According to LDA, GaMoW (I4mm) has a volume of 14.8 Å³/atom.